| compound | space group | case | method | remark | result |
|---|---|---|---|---|---|
| (1 0 0)-oriented Ag₂GeS₂Se surface | Cmc2₁ | 17.7-Å-thick slab | hybrid DFT (HSE06) | - | calculated direct gap Eg,dir 1.804 eV |
| MoRhP | Pnma | neutral P-on-Rh antisite, 24-atom cell | DFT (PBEsol) | - | electronic density of states near the Fermi level (within about 0.4 eV) 0.608 states/eV per atom |
| magnesium rhodium silicide (Mg₂Rh₂Si) | P4/mbm | (1 0 0) surface, 9.1-Å-thick slab | DFT (r2SCAN) | - | E_vac − EF 3.6 eV |
| palladium zinc phosphide (Pd₈Zn₂P) | P4/mmm | point defect Cd_Zn, 1 in every 8 substituted | r²SCAN+D3(BJ) | - | electronic density of states near the Fermi level (within about 0.4 eV) 0.611 states/eV per atom |
| inverse spinel CuGa₂O₄ | Imma | point defect Al_Ga (4-fold site), 1 in every 8 substituted | vdW-DF2 | - | net magnetic moment of the simulation cell (spin only) 4 μ_B; maximum site-projected spin moment 0.606 μ_B |
| (1 0 0)-oriented Ga₃Al₂N₂P₃ surface | I-4m2 | 7.2-Å-thick slab | hybrid DFT (HSE06) | doubtful: it includes the strain energy of another functional's geometry | E_surf 0.8 J m-2 |
| K₂Pb₂Ge₂O₇ | P-3 | point defect Ba_K, 1 in every 6 substituted | LMBJ | - | calculated largest energy gap near the Fermi level 3.825 eV; calculated energy separation between the highest filled and lowest empty states 0.000 eV |
| Co-Pt-Pd-Ni compound Co₄Pt₃Pd₂Ni | P4/mmm | (1 1 0) surface, 3.8-Å-thick slab | PBEsol+DMFT | - | largest long-lived d-shell local moment in the paramagnetic state 1.745 μ_B; largest instantaneous d-shell magnetic moment 1.957 μ_B; quasiparticle mass enhancement factor m*/mb 4.154 |
| GaSnBi | - | (110) film, about 12 Å thick, with Zn for the outermost Ga | hybrid DFT (HSE06) | - | calculated E_gap 0.0 eV |
| Tl2PbHfSe4 | C2/c | neutral Pb-on-Tl antisite, 32-atom cell | revM06 | doubtful: a hybrid seldom loses a moment, so this one has probably kept a false state from its start | calculated largest energy gap near the Fermi level 1.365 eV; calculated energy separation between the highest filled and lowest empty states 0.000 eV; net magnetic moment of the simulation cell (spin only) 0.000 μ_B; maximum site-projected spin moment 0.000 μ_B |
| ε-InSe | - | point defect Sr_In (site 2 of 2), 1 in every 16 substituted | vdW-DF2 | - | substitution energy -1.0 eV |
| BaZnTe₂O₇ | Ama2 | point defect I_Te (6-fold site), 1 in every 8 substituted | DFT (r2SCAN) | - | net magnetic moment of the simulation cell (spin only) 1 μ_B; maximum site-projected spin moment 0.184 μ_B |
| HfZrNb2Si2 | I4mm | (100) surface, 3.8 Å film | r²SCAN+SOC | - | E_vac − EF 3.8 eV |
| zeta′-Au₅Sn | - | point defect Lu_Au (next to 10 Au and 2 Sn), 1 in every 20 substituted | DFT (PBEsol) | - | electronic density of states near the Fermi level (within about 0.4 eV) 0.320 states/eV per atom |
| Ag₂Ga₂S₃O | C2 | - | DFT (r2SCAN) | - | me* 0.18 mₑ |
| MgS | P42/mnm | (100) surface, 10.2 Å film | vdW-DF-cx | doubtful: it includes the strain energy of another functional's geometry | E_surf 0.5 J m-2 |
| CdZn2S3 | Imm2 | (100) surface, 5.8 Å film | HISS | - | calculated E_gap 3.7 eV |
| Ta-Nb-Al compound TaNb₃Al₁₂ | P2/m | - | r²SCAN+D3(BJ) | - | electronic density of states near the Fermi level (within about 0.4 eV) 0.154 states/eV per atom |
| Ti2WB2 | P4/mbm | (100) surface, 9.0 Å film | hybrid DFT (HSE06) | - | calculated E_gap 0.0 eV |
| Sr-Mg-Pt compound SrMg₁₁Pt | C2/m | point defect La_Sr, 1 in every 4 substituted | OFR2 | doubtful: it includes the strain energy of another functional's geometry | substitution energy -0.4 eV |
| hafnium molybdenum oxide (HfMoO₅) | C2/c | - | WC | doubtful: it includes the strain energy of another functional's geometry | formation energy per atom -2.6 eV atom⁻¹ |
| Mg₅STe₄ | I-4m2 | - | PET-MAD-S 1.6+D3(BJ) (machine-learned potential) | - | bulk elastic modulus 40 GPa |
| Au-In-Sn compound AuInSn | F-43m | (1 1 0) surface, 4.7-Å-thick slab | DFT (LDA) | - | E_surf 0.9 J m-2 |
| palladium germanide (Pd₅Ge) | C2/m | (1 1 0) surface, 8.9-Å-thick slab | hybrid DFT (HSE06) | doubtful: it includes the strain energy of another functional's geometry | E_surf 1.3 J m-2 |